First-principles data

Q: What does SevenNet-0 (machine-learned potential) give for NbVSn₂O₈ [Immm, #71] (remark: doubtful: the cell and its end members may not have kept one structure)?
A: The energy of mixing from VSn3O8 and Nb3VO8 in the Immm structure is -43.17 meV/atom.

Q: What does DFT-r2SCAN give for Nb2VSnO8 [Imm2] (remark: doubtful: the cell and its end members may not have kept one structure)?
A: The energy of mixing from VSn3O8 and Nb3VO8 in the Immm structure is 0.696 meV/atom.